Calculated properties

gaseous SiOCl2, name: dichlorooxosilicon by binary-encounter-Bethe (BEB) theory on G0W0 levels//ωB97X-D3(BJ) (remark: not checked against measurements) -> ⟨σ_ion v⟩ for Maxwellian electrons at kT_e = 2 eV 1.2e-16 m³/s, ⟨σ_ion v⟩ for Maxwellian electrons at kT_e = 3 eV 1.4e-15 m³/s, ⟨σ_ion v⟩ for Maxwellian electrons at kT_e = 5 eV 1.1e-14 m³/s, ⟨σ_ion v⟩ for Maxwellian electrons at kT_e = 10 eV 6.6e-14 m³/s